| Crystal | System | Functional | Remark | Result |
|---|---|---|---|---|
| c-silicon | Bi–C defect pair (Bi(Si)–C(Si)), in its lowest form at each charge | hybrid DFT (HSE06) | - | lowest principal value of the elastic dipole (positive if it expands the crystal) (charge -1, Fermi level at the valence band top) -10.2 eV; middle principal value of the elastic dipole (positive if it expands the crystal) (charge -1, Fermi level at the valence band top) -10.2 eV; highest principal value of the elastic dipole (positive if it expands the crystal) (charge -1, Fermi level at the valence band top) 7.8 eV |
| α-alumina | Mg–Si defect pair (Mg(Al)–Si(Al)), in its lowest form at each charge | DFT (r2SCAN) | the pair may not be bound; not checked against measurements | lowest principal value of the elastic dipole (positive if it expands the crystal) (charge -2, Fermi level at the valence band top) 7.0 eV; middle principal value of the elastic dipole (positive if it expands the crystal) (charge -2, Fermi level at the valence band top) 29.2 eV; highest principal value of the elastic dipole (positive if it expands the crystal) (charge -2, Fermi level at the valence band top) 31.6 eV |